orthorhombic GeO (P212121, no. 19) by r²SCAN+rVV10 → shear elastic modulus 22 GPa, elastic modulus (E) 55 GPa
HgTeO4 (P2/c) by HSE → V/N 14.9 Å³ per atom
Ca2AlNbO6 (P21/c), (11-1) surface by r²SCAN → ionization potential 5.41 eV
orthorhombic La3SiSb (Pnma, no. 62) by r²SCAN+rVV10 (remark: the magnetic order is undecided) → largest atomic magnetic moment 0.17 μB, magnetic polarization J 0.07 T, unsigned degree of spin polarisation at E_F 9 %
FeCoGa (P-3m1) by r²SCAN+DMFT at 600 K with a fixed double counting → light transmittance τ_v (metal film, thickness 10 nm, DMFT) 27 %, PM-phase bandgap E_g in the DMFT calculation of optical spectra 0.0 eV, conductivity spectral weight from 0 to 0.5 eV in DMFT, normalised to its band-theory value 82 %, α_DMFT(λ = 5000 nm) 22.7 per μm, R(5000 nm) from DMFT 80 %, α_sol (flat surface, DMFT) 43 %
orthorhombic CaTiO3 (Pnma), (100) surface by r²SCAN → surface formation energy 1.15 J/m2
hexagonal Zr5GeSb3 (P63/mcm, no. 193) by G0W0@r²SCAN → excited-electron lifetime at 2 eV from one-shot GW 7.6 fs, hot-electron inelastic mean free path at 2 eV calculated with G0W0 2.1 nm, hot-electron inelastic mean free path at 5 eV calculated with G0W0 0.4 nm, hot-hole lifetime at 2 eV (G0W0) 8.4 fs, G0W0 hole inelastic mean free path at 2 eV 1.8 nm
rhombohedral Sc2C3N6 (R-3c, no. 167) by r²SCAN → r2SCAN bandgap divided by the mean electron effective mass 1.74 eV/mₑ
rhombohedral Al10MgO16 (R3m, no. 160) by r²SCAN → first-step gravimetric water uptake from ice, relative to the starting solid 13.1 %
LiMg3Ga3 (Cmcm), wavelength: 633, thickness: 10 by r²SCAN → minimum plasma frequency over polarization directions 4.87 eV, intermediate principal plasma energy normalized to the largest 0.72, R at 633 nm 63 %, plasmonic figure of merit −ε′/ε″ at 633 nm 0.45, CIE 1976 lightness (L*) 84, a* 1
rhombohedral AlScO3 (R-3, no. 148) by r²SCAN → shear elastic modulus 106 GPa, elastic modulus (E) 274 GPa; vs expt.: AlScO3 (perovskite, Pnma): shear modulus 140 GPa (isotropic aggregate)
Nb8V (I4/mmm), (109) surface by r²SCAN → WF 4.53 eV
CuCdGaS3 (Cc) by r²SCAN+rVV10 → V/N 20.4 Å³ per atom
monoclinic Ga4CaO7(2 0 1) surface (C2/c, no. 15) by r²SCAN → surface formation energy 1.19 J/m2
Ti2TcAl (Fm-3m) by r²SCAN → V/N 15.3 Å³ per atom
wurtzite-derived Mg2PN3 by r²SCAN+rVV10 → ρ_calc 3.14 g/cm³, decomposition energy (negative if stable) -247 meV/atom, cohesive energy of the solid 4.77 eV per atom
tetragonal ZnHgCa2S4 (I-4, no. 82) by r²SCAN → E_f -1.34 eV per atom
NaGaTe2 (I4/mcm) by strained cells' levels (r²SCAN, without spin-orbit coupling) → DP constant for holes 1.4 eV
In7Te (Fm-3m) by r²SCAN → E_f -0.02 eV per atom
rhombohedral Zn3RuSc2 (R-3m, no. 166) by linear response in r²SCAN → total EPC strength 0.42
MgZr4C3 (R-3m) by r²SCAN → hyperbolic bandwidth 0.00 eV, chroma √(a*² + b*²) 2, CIE 1976 lightness (L*) 75.3, a* -1, colour coordinate b* -2, minimum plasma frequency over polarization directions 2.15 eV
orthorhombic Rb2SiAs2(0 1 0) surface (Ibam, no. 72) by r²SCAN → surface formation energy 0.18 J/m2
monoclinic AcCN2Cl (P21/m, no. 11) by HSE → theoretical energy gap 5.06 eV
tetragonal Zn2Ca3Li5 (P4/mbm, no. 127) by isotropic Eliashberg theory in r²SCAN → isotropic Eliashberg T_c (r2SCAN, SOC-corrected where applicable) 0.2 K